Q: What does DFT (PBEsol) give for neutral Se on the B site (Se_B) in triclinic K₂B₂Se₇ in P1̄, No. 2 (supercell of 44 atoms)?
A: The calculated largest spacing between adjacent energy levels near the Fermi level is 0.674 eV and the calculated occupied-unoccupied gap is 0.089 eV.

Q: What does rMS-RPBEl give for a N substitutional on O (N_O) in tetragonal GaCd₂AgO₄ in I4̄2m, No. 121 (substituted fraction x = 1/16)?
A: The DOS near EF (about ±0.4 eV) is 0.285 states/eV per atom.

Task: estimate the hybrid DFT (HSE06) result for the (110) surface of Ge2C in I41/amd (7.4 Å film).
Answer: WF 5.21 eV

Q: What does rVV10 give for a 2D slab of monoclinic GaIn₅Se₃S₃ in Cm, No. 8 (2 monolayers) (remark: doubtful)?
A: The direction-averaged hole mass mh (harmonic mean) is 2.119 m₀.

Q: What does DFT (r2SCAN) give for an I substitutional on Se (I_Se) (site 1 of 2) in rhombohedral ordered MoS₁.₅Se₀.₅ in R3m, No. 160 (substituted fraction x = 1/6) (remark: doubtful: the moment doesn't fit the electron count, so bands are partly filled on this k-mesh)?
A: The total spin moment per cell is 0.621 μB and the highest spin magnetic moment among all atomic sites is 0.111 μB.

Q: What does r²SCAN+rVV10 give for tetragonal Al₂NiTa in P4/mmm, No. 123?
A: The calculated E_gap is 0.00 eV.

Q: What does DFT (PBEsol) give for a neutral Nb monovacancy (V_Nb) (site 1 of 5) in orthorhombic InPd₃Nb₁₂ in Pmmm, No. 47 (supercell of 32 atoms)?
A: The DOS near EF (about ±0.4 eV) is 1.053 states/eV per atom.

Task: estimate the PET-OMat-S (machine-learned potential) result for rhombohedral Ni₄Pt₃ in R3m, No. 160.
Answer: Hill-averaged shear modulus GH 83.77 GPa, aggregate Young's modulus Y (VRH) 222.4 GPa, C11 362.1 GPa, C12 163.8 GPa, C13 137.7 GPa and C33 337.8 GPa

Q: What does DFT (PBEsol) give for a Se substitutional on Br (Se_Br) (next to 1 Mn) in tetragonal MnRb₂Br₄ in I4/mmm, No. 139 (substituted fraction x = 1/16)?
A: The calculated largest spacing between adjacent energy levels near the Fermi level is 0.882 eV and the calculated occupied-unoccupied gap is 0.464 eV.

Q: What does DFT-LDA give for a monoclinic Cr₂CoTe₄(001) slab in C2/m, No. 12 (film 11.6 angstroms in thickness) (remark: doubtful: it includes the strain energy of another functional's geometry)?
A: The surface formation energy is 1.10 J/m2.

Task: estimate the DFT (r2SCAN) result for a monoclinic BiBa₂SbO₆(010) slab in C2/m, No. 12 (film 9.0 angstroms in thickness).
Answer: E_vac − E_VBM 4.90 eV

Q: What does DFT (r2SCAN) give for a neutral Al-on-In antisite in Sc2InAlN4 in Cmmm (48-atom cell)?
A: The calculated largest spacing between adjacent energy levels near the Fermi level is 1.315 eV and the calculated occupied-unoccupied gap is 1.315 eV.

Q: What does hybrid DFT (HSE06) give for C substituting for B in Mg2Rh5AlB2 in P4/mbm (1 in 8)?
A: The DOS near EF (about ±0.4 eV) is 0.208 states/eV per atom.

Task: estimate the DFT (PBEsol) result for trigonal CoIr₂Sc₃ in P3̄m1, No. 164.
Answer: lowest q = 0 optical phonon frequency ν_opt (minus sign if imaginary) 70.63 cm-1

Q: What does DFT (r2SCAN) give for LaCdGa3 in F222?
A: The ρ_calc is 7.145 g cm⁻³, the average distance from each atom to its closest neighbor is 2.723 Å and the avg. distance from Cd to its 4 NNs is 2.672 Å.

Q: What does MACE-MPA-0 (machine-learned potential) give for rhombohedral GaZn₂CuY₄ in R3̄m, No. 166?
A: The bulk modulus K is 64 GPa.

Task: estimate the MS-B86bl result for neutral Ag on the Hf site (Ag_Hf) in orthorhombic HfInAgS₄ in Imma, No. 74 (supercell of 56 atoms).
Answer: total spin moment per cell 1 μB and highest spin magnetic moment among all atomic sites 0.152 μB

Task: estimate the hybrid DFT (HSE06) result for a tetragonal Nb₅Ta₄Ti(101) slab in P4/mmm, No. 123 (film 9.6 angstroms in thickness) (remark: doubtful).
Answer: DOS near EF (about ±0.2 eV) 0.867 states/eV per atom

Q: What does DFT (r2SCAN) give for monoclinic Sn₃Ge₃Se₃STe₂ in Cm, No. 8 (remark: doubtful: it includes the strain energy of another functional's geometry)?
A: The enthalpy of formation is -0.21 eV atom⁻¹.

Q: What does hybrid DFT (HSE06) give for a trigonal ordered In₀.₂₅Ga₀.₇₅P₀.₇₅Sb₀.₂₅(112̄0) slab in P3m1, No. 156 (film 10.1 angstroms in thickness)?
A: The E_vac − E_VBM is 5.18 eV.

Q: What does DFT-LDA give for the (11-20) surface of HfAuAl in P63/mmc (8.9 Å film)?
A: The DOS near EF (about ±0.2 eV) is 0.942 states/eV per atom.

Task: estimate the PET-OMat-S (machine-learned potential) result for a rhombohedral Sn₄ZnRh₂(101̄1) slab in R3̄m, No. 166 (film 7.4 angstroms in thickness).
Answer: surface formation energy 0.67 J/m2

Task: estimate the HSEsol result for an orthorhombic TiCaO₃(001) slab (film 10.7 angstroms in thickness).
Answer: calculated E_gap 4.18 eV
Experiment gives bulk TiCaO3 (Pnma) a band gap of 3.5 eV (approximate value).

Task: estimate the mBEEF result for Pb7Se4Te3 in Immm.
Answer: calculated largest spacing between adjacent energy levels near the Fermi level 0.742 eV and calculated occupied-unoccupied gap 0.742 eV

Task: estimate the DFT (r2SCAN) result for the (110) surface of BaSr2Ca3 in P4/mmm (6.5 Å film) (remark: doubtful: the cells may differ in a second way, such as a distortion that only some of them made, so their differences needn't come from the stated change).
Answer: WF 2.49 eV

Q: What does DFT (r2SCAN) give for a 2D slab of monoclinic RhMnCl₆ in C2, No. 5 (2 monolayers)?
A: The magnetization M is 0.50 μB/atom.

Task: estimate the hybrid DFT (HSE06) result for a trigonal ordered Sc₀.₅Al₀.₅N(112̄0) slab in P3m1, No. 156 (film 5.0 angstroms in thickness).
Answer: calculated direct band gap 2.817 eV

Task: estimate the DD-r²SCANH result for a B substitutional on C (B_C) in spinel HgRb₂C₄N₄ (substituted fraction x = 1/16) (remark: doubtful).
Answer: calculated largest spacing between adjacent energy levels near the Fermi level 4.764 eV

Task: estimate the SevenNet-0+D3(BJ) (machine-learned potential) result for trigonal ordered InTe₀.₅Se₀.₅ in P3̄m1, No. 164 (remark: without LO-TO splitting).
Answer: highest-frequency Γ mode without LO–TO splitting 219 cm-1

Task: estimate the r²SCAN+SOC result for the (11-20) surface of Hf2AlC MAX phase in P63/mmc (8.1 Å film).
Answer: WF 3.20 eV

Q: What does DFT (PBEsol) give for Ba2Pb6Se5S3 in I4/mmm?
A: The electron band mass is 0.14 m₀.

Task: estimate the DFT (r2SCAN) result for a Sn substitutional on Ge (Sn_Ge) in tetragonal CuPdSrGe₂ in I4̄m2, No. 119 (substituted fraction x = 1/10).
Answer: DOS near EF (about ±0.4 eV) 0.421 states/eV per atom